Calculated properties

adsorbate-free TiC(100), ordered monolayer of the amine C8H19N (R-NH2 → RNH2*, R = octyl), 5.36 molecules/nm², 1 per cell; r2SCAN+rVV10 on rev-vdW-DF2 geometries (remark: this kind of calculation missed its lab check; such changes were mostly too negative); change in work function on coating -2.64 eV
Ge, Li on a lattice site (Li_Ge), best-case growth conditions for incorporation, μ_Li = -0.6 eV and μ_Ge = 0 eV with the elemental standard states as zero; r2SCAN with HSE06 band edges (remark: an unsure finite-size correction; not checked against measurements); formation energy with Fermi level at valence band top (charge -2) 3.13 eV; formation energy with Fermi level at valence band top (charge -3) 3.69 eV; formation energy with Fermi level in mid gap 2.37 eV
product-side complex on the gas-phase ligand-exchange pathway from Ni(CH2CHCH2)2 + GeH4 to NiH(CH2CHCH2) + GeH3CH2CHCH2, spin-zero state; ωB97X-D3(BJ); Ge-C distance (bond that the reaction forms) 1.96 Å; Ge-C Mayer bond order (bond that the reaction forms) 0.99
hexagonal Al3Ir (P6_3/mmc), free-standing (11-20) slab, 0.43 nm thick,, 2-atomic-layer film with current flowing along [1-100] at 300 K; RPBE on rescaled r2SCAN geometries (remark: not checked against measurements); ballistic conductance per width (Fermi level shifted by -0.2 eV) 2.69 G₀/nm; ballistic conductance per width (Fermi level shifted by -0.1 eV) 2.28 G₀/nm; ballistic conductance per width (Fermi level shifted by +0.1 eV) 3.72 G₀/nm; ballistic conductance per width (Fermi level shifted by +0.2 eV) 3.24 G₀/nm
Co monomer on Ta(110) with a quarter of the first-layer atoms replaced by Mg; GGA-PBEsol (remark: the same calculation in r2SCAN+rVV10 missed its lab check on metal adatoms; functionals disagree on its spin; the added element's arrangement is assumed); adsorption energy from the free atom (negative if bound) -5.681 eV
Ru (P63/mmc), Si-O pair (Si on Ru's site and interstitial O), 96-site supercell, 1.67 Å apart, sharing no host neighbours, O beside 3 Ru; r²SCAN; shortest O-Ru distance 1.97 Å
OH⁻-driven scission of the Si–P bond of SiF3–PH2, a cluster model of P-doped silicon, in aqueous solution, associative attack at 1 molar etchant, with 3 more water molecules included explicitly; ωB97M-V/SMD//B3LYP-D4 (remark: this method missed its lab check; no saddle was found, so a constrained structure stands in for it); Gibbs energy of the first transition state relative to the separated reactants (Si-O forms and H transfer, 25 °C) 37.0 kJ/mol
(101)-oriented alpha-cristobalite SiO2 with 4.9 Q3 Si-OH surface sites per nm², band of the symmetric C-H stretch of CH3 bonded to N (5 modes per cell) at the reacting site after the step La-O-H* + Hf(NMe2)4 → La-O-Hf(NMe2)3* + HNMe2 (earlier: LaCp3 binds at O-H and loses Cp as CpH, then H2O replaces the grafted group's Cp with OH, releasing CpH (twice)), simulation cell of 1.6 nm²; GGA-PBEsol (remark: such values missed their lab check in r2SCAN+rVV10; another conformer than in r2SCAN+rVV10; other bonds also changed, which the equation doesn't show; the product may have lower forms); harmonic wavenumber (intensity-weighted mean) 2863 cm-1
(100) surface of MgO, initially bare, where 0.7 O per nm² are each replaced by 2 Cl, recoil ejection of Mg from the surface, Mg given momentum along the outward surface normal, 4 Mg-O and 1 Mg-Cl bonds to the rest of the surface, Δz = 2.45 Å below the highest atom, 1.41 nm² cell, 0 K; r2SCAN molecular dynamics (remark: not checked against measurements; it passes close to another atom; from the kinematics of one elastic head-on hit from behind, so not a sputtering threshold); minimum He ion energy to give the threshold recoil 25.1 eV; minimum Ne ion energy to give the threshold recoil 12.3 eV; minimum Ar ion energy to give the threshold recoil 12.9 eV; minimum Kr ion energy to give the threshold recoil 17.5 eV; minimum Xe ion energy to give the threshold recoil 23.1 eV; minimum electron energy to give the threshold recoil 121 keV
tetragonal AlTi (P4/mmm), randomly located nitrogen interstitial defects (N_i), 5.9 for every 100 atomic sites of the perfect crystal; GGA-PBEsol; density of states at the Fermi level 0.79 states/(eV atom)
W(110) slab with a p(2×1) array of O adatoms in threefold-coordinated hollows (½ monolayer), Mo atom (in F5Mo; bonded to 5 F, and to O of the surface) of reacted MoF6 (split into F5Mo (on O and W) and F (on W)), surface coverage 0.88 nm⁻²; PBEsol ΔSCF on r2SCAN+rVV10 geometries (remark: not checked against measurements; other products may be lower; less sure for a transition metal in a compound); core-level Mo 3d5/2 binding-energy shift (relative to Mo bonded to 6 F in gaseous MoF6, after adding the adsorbate-free surface's work function) -7.45 eV
gaseous ZrCl4(SMe2), name: tetrachloro(dimethyl sulfide)zirconium; binary-encounter-Bethe (BEB) theory on G0W0 levels//ωB97X-D3(BJ) (remark: not checked against measurements); peak total electron-impact ionization cross section 28.0 Å²; electron energy at the peak of the ionization cross section 68 eV
ZrF3 adsorbed on Si-terminated ZrSi2(021) (axes c < a < b); rev-vdW-DF2; shortest bond from adsorbate Zr to surface Si 2.71 Å; shortest bond from adsorbate Zr to surface Zr 3.39 Å; shortest bond from adsorbate F to surface Zr 2.28 Å; longest Zr-F bond length within the adsorbate 2.06 Å
a bilayer of boron phosphide on MoSSe (S-Mo-Se from the bottom) in AbA Cb stacking, sites lettered from the bottom, anions in capitals, strained to a common lattice; rev-vdW-DF2 (remark: not checked against measurements); calculated band gap 0.70 eV
surface reaction SiCl4(ad) → SiCl3(ad) + Cl(ad) on the Si termination of tetragonal MoSi2(112) in the presence of preadsorbed Si (16.9 atoms per nm²), A = 1.24 nm²; harmonic transition-state theory on optB88-vdW//rev-vdW-DF2 (remark: the same calculation in rev-vdW-DF2 missed its lab check on clean surfaces' barriers; the layer has a lower arrangement that the search missed; the surface itself rearranges; counts from the reactant's rearranged layer; DFT didn't follow the whole path; may be too fast, as any rise to the separated fragments isn't counted); log10 of the reaction probability per collision from the gas (300 °C) -2.4
monoclinic HfO2, vacancy–Zr defect pair (V_O–Zr_Hf), charge +1, spin 1/2, on the O site with 3 Hf at a mean 2.08 Å, about C1 symmetry, nucleus: O with 4 Hf at 2.11 to 2.31 Å, 4.39 Å from the atom with the most spin; r2SCAN on HSE06 geometries (remark: in a test radical the isotropic part was over 25% off the all-electron value); isotropic ¹⁷O hyperfine coupling a -15.2 MHz; axial ¹⁷O hyperfine coupling b (A∥ = a + 2b) -4.49 MHz
rhombohedral perovskite AlLaO3, vacancy–Sr defect pair (V_O–Sr_La), charge +1, atom: O with 2 Al at 1.86 to 1.95 Å, 3 La at 2.65 to 2.70 Å and 1 Sr at 2.78 Å, 2.6 Å from the defect; r²SCAN; Bader charge of O (ground state) -1.58 e; change in the Bader charge of O (from the perfect crystal) -0.03 e
Si–O bond-breaking reaction of the HF2⁻ anion with the aluminum silicate cluster SiF3-OAl(OH)2(H2O) in water, associative attack at 1 molar etchant, with 3 more water molecules included explicitly; LC-ωPBE-D3(BJ)/SMD//B3LYP-D4 (remark: this method missed its lab check; in ωB97M-V/SMD it lies below a neighboring minimum, so is no barrier from that side; includes the metal's uptake of water; the metal may hold too few waters; forms with a further bridge, which can be much lower, were left out); Gibbs energy of the second transition state relative to the separated reactants (2 H transfers, 25 °C) -24.5 kJ/mol
a-InGaZnO4 (6.9 OH/nm²), band of the O-H stretch of hydrogen-bonded OH bonded to Ga and In (one mode per cell) at the reacting site before the step O-H* + O-AlCl2* → (O)2AlCl* + HCl (earlier: AlCl3 monomer binds at O-H and loses Cl as HCl), simulation cell of 1.2 nm²; r2SCAN+rVV10 (remark: one small patch, and a learned potential made the glass; other bonds also changed, which the equation doesn't show); mean length of the stretching bonds 0.984 Å; Cartesian force constant between the bond's two atoms (along the bond) 39.3 eV/Å²; hydrogen-bond length from H to O 1.77 Å
4H-SiC (P63mc), Cl on C's site next to interstitial C, on the hexagonal site of C, net spin 1 μB at charge 0 and 0 μB at charge -1; HISS (remark: it has rearranged away from the named sites; such values missed their lab check); emission width at 0 K (hole capture at charge -1) 0.50 eV
the gas-phase dissociative ionization e⁻ + V(NtBu)Cl3 → VCl3 + NtBu⁺ (rearranged) + 2 e⁻; PBE0-D3(BJ)//ωB97X-D3(BJ) (remark: not checked against measurements; the double hybrid and the other functionals disagree); thermochemical threshold energy at 0 K 9.55 eV
subsurface interstitial H under the Si-terminated C49-TiSi2(021) surface, axes a < c < b, 1.2 H atoms/nm², most stable site up to 2.37 Å deep; RPBE on rescaled rev-vdW-DF2 geometries (remark: the same calculation in rev-vdW-DF2 missed its lab check on pure metals; the real surface would probably be partly covered by its own adatoms); absorption energy (H taken from gaseous ½ H2, negative if exothermic) 0.69 eV; energy relative to H on the surface 0.93 eV
trivalent carbon defect bonded to three silicon atoms near the interface of SiO2 on the polar faces of 4H-SiC, 0.8 Å into the 4H-SiC from interface 2, the C face, (000-1), of 4H-SiC against SiO2, total charge 0, reaction: C• + H2S → C-SH + H; r2SCAN+rVV10 (remark: one path at one site in one model; the bonds that change differ from those named; the end is hardly a minimum; not checked against measurements); energy of the final state relative to the neutral dangling bond alone and H2S in the gas 2.17 eV
amorphous InGaZnO_x (In/Ga/Zn molar ratio 10/1/1), O atom (bonded to 2 Ga and 1 Zn at 1.86 to 1.97 Å), pristine structure from quench run 6; LAK on r2SCAN geometries (remark: such values missed their lab check; a learned potential made the glass); quadrupole coupling C_Q of ¹⁷O 4.32 MHz